| Formula | Symmetry | Case | Method | Remark | Result |
|---|---|---|---|---|---|
| corundum (Al2O3) | - | niobium dopant on an aluminum site, net spin 1 μB at charge +1 and 2 μB at charge 0 | HISS | this method missed its lab check | (+/0) CTL above the VBM 5.25 eV; (+/0) CTL below the CBM 4.19 eV |
| monoclinic Al3N4Y | #8 | rhodium dopant on an yttrium site, an ordered alloy | G0W0 from r2SCAN + r2SCAN relaxation energies | less sure for a partly filled d or f shell; the host's gap may be too narrow; not converged with the cell's size; not checked against measurements | (2+/+) CTL above the VBM 0.91 eV; (+/0) CTL above the VBM 1.89 eV |
| an extra Y atom in phosphosilicate glass with one P to eight Si | - | mean over cells' lowest sites | r2SCAN+rVV10 on r2SCAN geometries | not checked against measurements; the glass is a bond-switching model | (3+/+) CTL above the VBM 1.49 eV; (+/0) CTL above the VBM 4.37 eV |
| wurtzite AlN | P63mc | Mg on Al's site next to a vacancy of Al, net spin 1 μB at charge +1 and 2 μB at charge 0, in a metastable form at charge 0 | HISS | one charge is never the lowest (negative U); the same atoms are lower as another defect; the spin is unsure; may be a broken-symmetry spin state; this method missed its lab check | (+/0) CTL above the VBM 0.76 eV; (+/0) CTL below the CBM 5.86 eV |
| m-HfO2 | - | lutetium-tin pair (Lu_Hf–Sn_Hf), in its lowest form at each charge | DFT-HSE06 | not checked against measurements | (+/0) CTL above the VBM 0.30 eV; rate of change with pressure of E_T − E_V for the (+1/0) level -6 meV/GPa; d[E_C − ε(+1/0)]/dP 6 meV/GPa |
| interstitial Co in amorphous Al3O3N | - | mean over cells' lowest sites | PBEsol on r2SCAN geometries | not checked against measurements; a learned potential made the glass | (3+/2+) CTL above the VBM 0.50 eV; (2+/+) CTL above the VBM 0.98 eV; (+/0) CTL above the VBM 2.18 eV |
| Nb on W's site beside C on Se's site in free-standing monolayer 2H-WSe2 | - | - | dielectric-dependent range-separated hybrid r2SCAN | such values missed their lab check | (+/0) CTL above the VBM 0.18 eV; (+/0) CTL below the CBM 2.40 eV; vacuum-referenced (+1/0) charge transition level -5.59 eV; (0/−) CTL above the VBM 0.98 eV; (0/−) CTL below the CBM 1.60 eV; vacuum-referenced (0/-1) charge transition level -4.79 eV |
| baddeleyite (O2Zr) | - | interstitial nitrogen, net spin 0 μB at charge +1 and 1 μB at charge 0, in a metastable form at charge +1 | DD-r2SCAN | one charge is never the lowest (negative U) | (+/0) CTL above the VBM 2.67 eV; (+/0) CTL below the CBM 3.34 eV |